[rev-vdW-DF2] 1T-hafnium(IV) telluride (P-3m1): electronic density of states near the Fermi level (within about 0.2 eV) = 0.286 states/eV per atom, Fermi velocity averaged over the Fermi surface = 4.593 10⁵ m/s
[r²SCAN] ordered W0.5Mo0.5O2 (P-6m2) (remark: doubtful: it includes the strain energy of another functional's geometry): formation enthalpy = -2.05 eV atom⁻¹
[PBE+D3(BJ)] ordered Hf0.5Ti0.5S2 (P2/m), +1.5% [010]/[001] shear strain: E(ε) − E(0) = 0.841 meV atom⁻¹, shear stress = 0.908 GPa
[GGA-PBEsol] Sr2AlBiO6 (Fm-3m), P = 9 GPa: conduction-band effective mass = 0.22 mₑ
[WC] HfZrNbSe6, nanosheet, under an in-plane biaxial strain of +1.5% (remark: doubtful): electronic density of states near the Fermi level (within about 0.2 eV) = 0.555 states/eV per atom
[PET-OMat-S (machine-learned potential)] ordered Ta0.5Nb0.5C (Pmm2), using the TaNbN2 cell parameters (remark: without LO-TO splitting): ω_max(Γ) = 575 cm-1
[GGA-PBEsol] YHfNO2 (Pmma): theoretical min. direct gap = 1.031 eV
[GGA-PBE] ScIn2Al2N5 (R3m): formation enthalpy = -0.76 eV atom⁻¹